DFT results

crystal  system  theory  remark  number of broken back bonds in the cell
H-covered 4H-SiC(11$\bar{2}$0) (bare starting surface, 22.4 H nm⁻²)  1.07 nm² surface cell  r2SCAN+rVV10  a rebuilt layer, which a real surface needn't reach  4
hydroxylated MgO(111), with 13.1 bridging OH per nm², after replacing 9.8 OH per nm² by Br  0.92 nm² cell  r2SCAN+rVV10  a rebuilt layer, which a real surface needn't reach  7
initially bare Ir(100), after adsorbing 27.2 F per nm²  1.18 nm² cell  r2SCAN+rVV10  a rebuilt layer, which a real surface needn't reach  26
rearranged form of bare C54-TiSi$_{2}$(001), after adsorbing 3.8 O per nm²  1.57 nm² surface cell  r2SCAN+rVV10  a rebuilt layer, which a real surface needn't reach  10
restructured a-Si$_{3}$N$_{4}$ with NH$_{2}$ and NH groups after adsorption of 0.9 HCl molecules per nm²  1.16 nm² surface cell  r2SCAN+rVV10  a rebuilt layer, which a real surface needn't reach; one patch of a glass that a learned potential made; the starting surface has a lower form  2
Cl-adsorbed diamond(100) (θ = 11.9 Cl/nm², clean starting surface: 2×1, symmetric dimers)  1.01 nm² surface cell  r2SCAN+rVV10  r2SCAN+rVV10's magnetism here may be an artefact  0
F-covered GaAs(110) at a coverage of 13.3 F atoms/nm², starting from the clean surface  1.35 nm² surface cell  r2SCAN+rVV10  a rebuilt layer, which a real surface needn't reach  18
silicon (111) surface, initially bare with a (2×2) adatom and rest-atom structure, with 3.9 × 10¹⁴ Br atoms/cm² adsorbed  1.53 nm² surface cell  r2SCAN+rVV10  -  0
I-covered InP(110) at a coverage of 2.7 I atoms/nm², starting from the clean surface  1.47 nm² surface cell  r2SCAN+rVV10  a rebuilt layer, which a real surface needn't reach  4